Q: What does PBEsol give for the Fe-Pt-Ni-Pd compound Fe₈Pt₂NiPd (space group C2/m, monoclinic)?
A: The ΔHf is -0.01 eV per atom.